First-principles data

r²SCAN+U+rVV10 run on MnGe₂Br₆ [C2/m] finished: volume per atom = 28.4 A^3/atom
r2SCAN meta-GGA run on Ba5ZnGa2 [I4/mcm] finished: volume per atom = 41.4 A^3/atom